First-principles data

formula & space group & system & theory & remark & result & experiment \\
\hline
RuNi3Ge2Si2 & Amm2 & +2% uniaxial strain along [010] & SG4 & - & mean density of states in a window of roughly ±0.2 eV centred on E_F 0.197 states/eV per atom & - \\
tetragonal PtSrTl6 & P4/mmm, No. 123 & - & GGA-PBEsol & - & mean density of states in a window of roughly ±0.2 eV centred on E_F 0.371 states/eV per atom & - \\
tetragonal Co2Ir12Ni & I4/m, No. 87 & (001) biaxial strain, ε_∥ = +1.6%, ε_⊥ = 0 & r²SCAN & - & mean density of states in a window of roughly ±0.4 eV centred on E_F 0.974 states/eV per atom; degree of spin polarisation around E_F -10.59 %; largest atomic spin magnetic moment 2.051 μB & - \\
tetragonal BaCuPTe4 & I-4, No. 82 & - & GGA-PBEsol & - & bulk modulus 25 GPa & - \\
tetragonal Co2MnTa & P4/mmm, No. 123 & magnetic configuration: parallel & GGA-PBEsol & - & largest atomic spin magnetic moment 1.886 μB; mean density of states in a window of roughly ±0.4 eV centred on E_F 1.086 states/eV per atom; degree of spin polarisation around E_F -11.19 % & - \\
rhombohedral Co2Fe2Pd3 & R3m, No. 160 & (0001) biaxial strain, ε_∥ = +2.4%, ε_⊥ = 0 & GGA-PBEsol & - & mean nearest-neighbour distance 2.495 Å; shortest bond length from Pd to its first coordination sphere 2.619 Å; distance from Pd to its farthest first-shell neighbor 2.843 Å & - \\
tetragonal CdMgPbS4Sn & I-4, No. 82 & - & HSE & - & atomic volume 29 Å^3/atom & - \\
orthorhombic Cu4Pd8Sc3Y & Immm, No. 71 & +0.75% [001] uniaxial strain & r²SCAN & - & lattice parameter along the a axis 5.803 Å; cell parameter along the b axis 7.394 Å; unit-cell parameter c 11.71 Å; density ρ 8.789 g cm⁻³; mean nearest-neighbour distance 2.731 Å; shortest bond length from Cu to its first coordination sphere 2.707 Å & - \\
hexagonal Au3Ni2Sr & P6/mmm, No. 191 & - & GGA-PBEsol & - & atomic volume 18 Å^3/atom & - \\
Mn2CoIn & F-43m & +1.2% biaxial strain in the (001) plane & PET-OMat-S (machine-learned potential) & - & atomic volume 15 Å^3/atom & - \\
tetragonal CrO2S3Sb2 & I4/mmm, No. 139 & ferromagnetic (110) planes stacked antiferromagnetically & HSE & - & largest atomic spin magnetic moment 2.976 μB & - \\
tetragonal Ag6CaSi2 & P4/mmm, No. 123 & - & SCAN & - & mean density of states in a window of roughly ±0.2 eV centred on E_F 0.273 states/eV per atom & - \\
trigonal BiCo2Cu2In & P3m1, No. 156 & - & PET-OMat-S (machine-learned potential) & - & VRH shear modulus G 17.60 GPa; Hill Young's modulus E_H 49.18 GPa; single-crystal elastic constant C11 148.1 GPa; single-crystal elastic constant C12 72.36 GPa; single-crystal elastic constant C13 73.10 GPa; single-crystal elastic constant C33 70.65 GPa & - \\
orthorhombic AsCoNi & Pnma, No. 62 & - & OFR2 & - & mean density of states in a window of roughly ±0.4 eV centred on E_F 0.635 states/eV per atom; energy difference ΔE with respect to the P-62m phase -58.75 meV/atom & - \\
trigonal Hf2NbS8Zr & P3m1, No. 156 & under 4 GPa pressure & r2SCAN+D3(BJ) & - & atomic volume 20 Å^3/atom & - \\
monoclinic AlGe2Mo2Ni3W & Pm, No. 6 & - & HSE & doubtful: it includes the strain energy of another functional's geometry & E_f -0.1 eV per atom & - \\
BaTiAs2O8 & P-3 & +4.5% biaxial strain in the (0001) plane, other dimensions held & r²SCAN & - & energy difference ΔE with respect to the unstrained lattice 14.68 meV/atom; mean in-plane normal stress in the tension-positive convention 3.654 GPa & - \\
Mo & - & ε_biax = -2.25% in the (111) plane & r²SCAN & - & lattice parameter along the a axis 3.134 Å; density ρ 10.37 g cm⁻³; mean nearest-neighbour distance 2.684 Å; shortest bond length from Mo to its first coordination sphere 2.684 Å; distance from Mo to its farthest first-shell neighbor 2.800 Å; out-of-plane strain ε_⊥ for the (111) orientation 2.546 % & unstrained Mo (bcc, Im-3m): a = 3.14 Å (298 K), density = 10.22 g/cm³ (293 K) \\
MgHgS2 & P3m1 & - & LDA & - & single-crystal elastic constant C13 50.30 GPa; single-crystal elastic constant C33 91.48 GPa; single-crystal elastic constant C44 11.68 GPa; Poisson's ratio (Voigt–Reuss–Hill average) 0.401; speed of sound (longitudinal, polycrystalline) 4.012 km/s; polycrystalline transverse sound velocity 1.629 km/s & - \\
orthorhombic PSbSr2Zn & Cmc2_1, No. 36 & under 4 GPa pressure & HSE12 & - & computed E_gap 1.0 eV & - \\
NiAs-type BeTe & P6_3/mmc, No. 194 & under 20 GPa pressure & WC & - & mean density of states in a window of roughly ±0.2 eV centred on E_F 0.160 states/eV per atom; average electron speed at the Fermi level 6.873 10⁵ m/s & - \\
triclinic Ag5Sn2 & P-1, No. 2 & (010) biaxial strain, ε_∥ = +1.6%, ε_⊥ = 0 & TM & - & mean density of states in a window of roughly ±0.2 eV centred on E_F 0.330 states/eV per atom & - \\
orthorhombic MoTa3W2 & Cmmm, No. 65 & ε_biax = +0.5% in the (100) plane & r²SCAN & doubtful & energy difference ΔE with respect to the unstrained lattice 0.655 meV/atom & - \\
monoclinic Al8Ta2W & C2/m, No. 12 & -2% [001] uniaxial strain & OFR2 & - & mean density of states in a window of roughly ±0.4 eV centred on E_F 0.379 states/eV per atom & - \\